| crystal | symmetry | method | result |
|---|---|---|---|
| Mg3ZnSi4N8 | P1 | SevenNet-0 (machine-learned potential) | polycrystalline shear modulus in the Voigt-Reuss-Hill approximation 96.64 GPa; modulus of elasticity (Hill average) 245.8 GPa; ν_VRH 0.272 |
| Ag5Cu4 | No. 69 | MEAM (force field) | polycrystalline shear modulus in the Voigt-Reuss-Hill approximation 44.09 GPa; modulus of elasticity (Hill average) 118.1 GPa; c11 206.5 GPa; c12 72.79 GPa; c13 103.8 GPa; c33 137.3 GPa |
| Ag3BiO4 | No. 218 | MACE-MPA-0 (machine-learned potential) | polycrystalline shear modulus in the Voigt-Reuss-Hill approximation 12.73 GPa; modulus of elasticity (Hill average) 36.30 GPa; largest normal-mode wavenumber at the simulation cell's Brillouin-zone center 363.8 cm^-1; ν_VRH 0.426; aggregate compressional wave velocity VP 3.432 km s⁻¹; polycrystalline transverse sound velocity 1.234 km s⁻¹ |
| Zr4CuGa | No. 124 | PBEsol | polycrystalline shear modulus in the Voigt-Reuss-Hill approximation 25.34 GPa; modulus of elasticity (Hill average) 70.84 GPa; c11 160.6 GPa; c12 95.14 GPa; c13 99.44 GPa; c33 134.1 GPa |
| RbVN2 | No. 227 | PET-MAD-S 1.6 (machine-learned potential) | polycrystalline shear modulus in the Voigt-Reuss-Hill approximation 40.88 GPa; modulus of elasticity (Hill average) 109.5 GPa; c11 143.8 GPa; c12 99.19 GPa; c44 61.30 GPa; ν_VRH 0.340 |
| Cs2NaFeH6 | P-3m1 | PET-OMat-S (machine-learned potential) | polycrystalline shear modulus in the Voigt-Reuss-Hill approximation 9.08 GPa; modulus of elasticity (Hill average) 22.33 GPa; c11 26.49 GPa; c12 9.18 GPa; c13 0.51 GPa; c33 52.41 GPa |
| Zr2VN3 | Immm | MACE-MPA-0 (machine-learned potential) | polycrystalline shear modulus in the Voigt-Reuss-Hill approximation 113.3 GPa; modulus of elasticity (Hill average) 290.8 GPa; ν_VRH 0.283; aggregate compressional wave velocity VP 7.443 km s⁻¹; polycrystalline transverse sound velocity 4.096 km s⁻¹; Debye temperature from elastic wave velocities 606.0 K |
| ZrSeHI | R3m | PET-MAD-S 1.6+D3(BJ) (machine-learned potential) | polycrystalline shear modulus in the Voigt-Reuss-Hill approximation 26.18 GPa; modulus of elasticity (Hill average) 63.97 GPa; c11 140.4 GPa; c12 30.05 GPa; c13 6.44 GPa; c33 42.59 GPa |
| ordered SrAl0.75In0.25 | No. 6 | PET-OMat-S (machine-learned potential) | polycrystalline shear modulus in the Voigt-Reuss-Hill approximation 14.65 GPa; modulus of elasticity (Hill average) 35.67 GPa; largest normal-mode wavenumber at the simulation cell's Brillouin-zone center 356.5 cm^-1; ν_VRH 0.217; aggregate compressional wave velocity VP 3.693 km s⁻¹; polycrystalline transverse sound velocity 2.219 km s⁻¹ |
| Mo3InS3 | No. 176 | PBEsol | polycrystalline shear modulus in the Voigt-Reuss-Hill approximation 23.70 GPa; modulus of elasticity (Hill average) 60.04 GPa; c11 36.09 GPa; c12 17.36 GPa; c13 27.46 GPa; c33 315.0 GPa |
| TaNb5W4Mo4 | Amm2 | PET-MAD-S 1.6 (machine-learned potential) | polycrystalline shear modulus in the Voigt-Reuss-Hill approximation 73.93 GPa; modulus of elasticity (Hill average) 192.9 GPa; largest normal-mode wavenumber at the simulation cell's Brillouin-zone center 229.8 cm^-1; formation energy referenced to the Fmmm phases of Ta3W2Mo2 and Nb3W2Mo2 0.037 meV per atom; ν_VRH 0.304; aggregate compressional wave velocity VP 4.588 km s⁻¹ |
| SrBaCaNSb | No. 47 | vdW-DF2 | polycrystalline shear modulus in the Voigt-Reuss-Hill approximation 32.29 GPa; modulus of elasticity (Hill average) 77.41 GPa; formation energy referenced to the P4/mmm phases of SrCa2NSb and SrBa2NSb 36.66 meV per atom; ν_VRH 0.199; aggregate compressional wave velocity VP 4.412 km s⁻¹; polycrystalline transverse sound velocity 2.706 km s⁻¹ |
| Zr4NbPd3 | P4/mmm | PET-MAD-S 1.6 (machine-learned potential) | polycrystalline shear modulus in the Voigt-Reuss-Hill approximation 25.86 GPa; modulus of elasticity (Hill average) 72.05 GPa; c11 134.2 GPa; c12 122.1 GPa; c13 91.66 GPa; c33 137.4 GPa |
| CdCa4O5 | No. 12 | SevenNet-l3i5 (machine-learned potential) | polycrystalline shear modulus in the Voigt-Reuss-Hill approximation 60.64 GPa; modulus of elasticity (Hill average) 152.6 GPa; largest normal-mode wavenumber at the simulation cell's Brillouin-zone center 438.5 cm^-1; ν_VRH 0.258; aggregate compressional wave velocity VP 6.679 km s⁻¹; polycrystalline transverse sound velocity 3.814 km s⁻¹ |
| LaIrCoO6 | No. 149 | CHGNet 0.3.0 (machine-learned potential) | polycrystalline shear modulus in the Voigt-Reuss-Hill approximation 23.47 GPa; modulus of elasticity (Hill average) 64.33 GPa; c11 138.4 GPa; c12 81.51 GPa; c13 61.59 GPa; c33 89.42 GPa |
| Ba2Sr2Zn3F14 | No. 143 | SevenNet-0+D3(BJ) (machine-learned potential) | polycrystalline shear modulus in the Voigt-Reuss-Hill approximation 26.66 GPa; modulus of elasticity (Hill average) 70.03 GPa; largest normal-mode wavenumber at the simulation cell's Brillouin-zone center 453.7 cm^-1; formation energy referenced to the P-62m phases of Sr4Zn3F14 and Ba4Zn3F14 2.657 meV per atom; ν_VRH 0.313; aggregate compressional wave velocity VP 4.489 km s⁻¹ |